At the HSE06//r2SCAN+rVV10 level, the removal of one surface atom as SiF(g) on Cl-capped Si(100)-(2×1) dimer surface, one Cl per dimer atom, after F substitution of 1.7 Cl per square nanometre (simulation cell with a 1.18 nm² cross-section parallel to the surface) (remark: not checked against measurements; an upper bound) shows a removal energy of the most easily removed site found, with surface species providing any ligands of 6.02 eV.
At the r2SCAN+rVV10 level, the removal of one surface atom as GeBr4(g) on initially bare Si0.5Ge0.5(100), with buckled dimers (p(2×2)), after adsorbing 3.3 Br per nm² (1.23 nm² cell) (remark: not checked against measurements; an upper bound; one random arrangement of the alloy) shows a removal energy of the most easily removed site found, with surface species providing any ligands of 6.62 eV.
According to RPBE//r2SCAN+rVV10, the removal of one surface atom as AlH(g) on initially bare Al(111), after adsorbing 7.3 H per nm² (0.83 nm² cell) (remark: not checked against measurements; a rebuilt layer, which a real surface needn't reach; an upper bound) has a removal energy of the most easily removed site found, with surface species providing any ligands of 3.09 eV.
At the RPBE//r2SCAN+rVV10 level, the removal of one surface atom as CuBr2(g) on Br-adsorbed Cu(110) (θ = 16.7 Br/nm², initially adsorbate-free surface) (simulation cell with a 0.72 nm² cross-section parallel to the surface) (remark: not checked against measurements; a rebuilt layer, which a real surface needn't reach; an upper bound; r2SCAN+rVV10's magnetism here may be an artefact) shows a removal energy of the most easily removed site found, with surface species providing any ligands of 0.31 eV.
According to r2SCAN+rVV10, the removal of one surface atom as H2O(g) on HCl-treated amorphous HfO2 (bare before treatment, 7.5 HCl/nm² adsorbed) (simulation cell with a 1.20 nm² cross-section parallel to the surface) (remark: not checked against measurements; a rebuilt layer, which a real surface needn't reach; an upper bound; one patch of a glass that a learned potential made) has a removal energy of the most easily removed site found, with surface species providing any ligands of 0.53 eV.